Computed values

Crystal	Symmetry	Case	Theory	Remark	Result
BGe3V5	P63/mcm, hexagonal	C atom occupying a B lattice site (C(B)), substituted fraction x = 1/4	r²SCAN	-	a 7.292 Å; lattice constant c 4.911 Å; doped-site bond distance d_avg, averaged over the 6 nearest neighbours 2.086 Å; relative change in volume per atom -0.145 %
PdV4	Fmmm, orthorhombic	-	GGA-PBEsol	-	ΘD (elastic) 364.8 K
BaAuGa	P213	-	r2SCAN+SOC	doubtful: it includes the strain energy of another functional's geometry	formation enthalpy -0.76 eV atom⁻¹
NbCu2	P6/mmm	-	mBEEF	-	near-Fermi-level density of states (DOS, window half-width ≈ 0.2 eV) 0.279 states/eV per atom; average Fermi velocity 5.714 10⁵ m/s
Mg4NiRh	I422, tetragonal	-	HSE06	-	near-Fermi-level density of states (DOS, window half-width ≈ 0.4 eV) 0.325 states/eV per atom
HfZrAsP	P63mc	Nb substituting for Zr, 1 in 8	GGA-PBEsol	-	near-Fermi-level density of states (DOS, window half-width ≈ 0.4 eV) 0.263 states/eV per atom
Ir3MgY3Zn2	Amm2, orthorhombic	(010) slab, 12.2 Å thin film	PET-MAD-S 1.6 (machine-learned potential)	-	surface energy per unit area 1.55 J m-2
NaN3	R-3m	(10-10) surface, 8.4 Å film	rMS-RPBEl	-	valence band maximum below the vacuum level 3.96 eV